Simulation summary

Formula & System & Theory & Remark & Result \\
\hline
hydroxylated (101) face of α-cristobalite (SiO$_2$) bearing 4.9 Q³ silanols per nm² & etch step (*NH)SiF2(CH3) + H2O(g) → *NH2 + SiF2(CH3)(OH)(g) (H2O breaking the last Si-N back bond), 1.63 nm² slab model & transition-state theory on RPBE//r²SCAN+rVV10 & r2SCAN+rVV10 missed its lab check on barriers & log10 of the reaction rate per free site in s⁻¹ from the gas phase at 1 Torr and 25 °C -15.0; log10 of the reaction rate per free site in s⁻¹ from the gas phase at 1 Torr and 250 °C -7.7; log10 of the reaction rate per free site in s⁻¹ from the gas phase at 1 Torr and 600 °C -3.7; base-10 logarithm of the first-order rate constant in s⁻¹ for reaction of the adsorbed reactant at 25 °C -7.7; base-10 logarithm of the first-order rate constant in s⁻¹ for reaction of the adsorbed reactant at 250 °C 1.1 \\
β-Si$_3$N$_4$(0001) terminated with 6.0 NH$_2$ and 6.0 NH groups per nm² & reaction Si-N-H* + TaCl5 → Si-N-TaCl4* + HCl (next cycle's ligand exchange; following N-H* + SiCl4 → N-SiCl3* + HCl and then N-SiCl3* + NH3 → N-SiCl2(NH2)* + HCl and then N-SiCl2(NH2)* + NH3 → N-SiCl(NH2)2* + HCl and then N-SiCl(NH2)2* + NH3 → N-Si(NH2)3* + HCl; the grafted Si is bonded to one NH of the surface), lateral cell size 1.50 nm² & transition-state theory on rev-vdW-DF2//r²SCAN+rVV10 & r2SCAN+rVV10 missed its lab check on barriers; a higher saddle may lie on the way; the products lie above the transition state & log10 of the reaction rate per free site (s⁻¹) from the gas phase at 1 Torr and 400 °C 3.4; log10 of the first-order rate constant in s⁻¹ for barrier crossing from the adsorbed state at 100 °C -1.1; log10 of the first-order rate constant in s⁻¹ for barrier crossing from the adsorbed state at 200 °C 1.7; log10 of the first-order rate constant in s⁻¹ for barrier crossing from the adsorbed state at 300 °C 3.5; log10 of the first-order rate constant in s⁻¹ for barrier crossing from the adsorbed state at 400 °C 4.8 \\
Si(100)-(2×1) slab, one OH plus one H per dimer, every OH on the same row side & etch step (*Si)2(*SiH)Si(OH) + HBr(g) → (*Si)2(*SiH)SiBr + H2O(g) (HBr replacing OH), A = 1.18 nm² per surface cell & transition-state theory on rev-vdW-DF2//r²SCAN+rVV10 & r2SCAN+rVV10 missed its lab check on barriers; a higher saddle may lie on the way; the saddle covers only a later part of the step; the surface is metastable, as it has a lower form & log10 of the reaction rate per free site (s⁻¹) from the gas at 1 Torr and 25 °C 0.4; log10 of the reaction rate per free site (s⁻¹) from the gas at 1 Torr and 250 °C 0.9; log10 of the reaction rate per free site (s⁻¹) from the gas at 1 Torr and 600 °C 1.3; log10 of the first-order rate constant in s⁻¹ for reaction of the adsorbed reactant at 25 °C 3.9; log10 of the first-order rate constant in s⁻¹ for reaction of the adsorbed reactant at 250 °C 7.6; log10 of the first-order rate constant in s⁻¹ for reaction of the adsorbed reactant at 600 °C 9.7 \\
Ge(100)-(2×1), with one SH and one H on each dimer, and every SH on the same side of the row & reaction S-H* + Si2Cl6 → S-Si(SiCl3)Cl2* + HCl (first ligand exchange; SiCl3 = trichlorosilyl), 1.28 nm² cell & transition-state theory on HSE06-D3(BJ)//r²SCAN+rVV10 & r2SCAN+rVV10 missed its lab check on barriers & log10 of the reaction rate per free site in s⁻¹ from the gas at 1 Torr and 100 °C -5.0; log10 of the reaction rate per free site in s⁻¹ from the gas at 1 Torr and 200 °C -4.1; log10 of the reaction rate per free site in s⁻¹ from the gas at 1 Torr and 300 °C -3.4; log10 of the reaction rate per free site in s⁻¹ from the gas at 1 Torr and 400 °C -2.9; log₁₀ of the first-order rate constant for reaction from the adsorbed state, in s⁻¹, at 100 °C 0.4; log₁₀ of the first-order rate constant for reaction from the adsorbed state, in s⁻¹, at 200 °C 2.8 \\